Calculated properties

crystal & space group & system & method & remark & ⁶⁹Ga isotropic hyperfine coupling [MHz] & axial hyperfine coupling constant b of ⁶⁹Ga (with A∥ = a + 2b) [MHz] \\
\hline
wurtzite GaN & P63mc & Mn on Ga's site next to interstitial F, charge -1, spin 2, about Cs symmetry, nucleus: Ga with 4 N at 1.89 to 1.96 Å, 3.23 Å from the atom with the most spin, mean of 2 alike & PBEsol on HSE06 geometries & the isotropic part lacks core polarization & 12.3 & 0.82 \\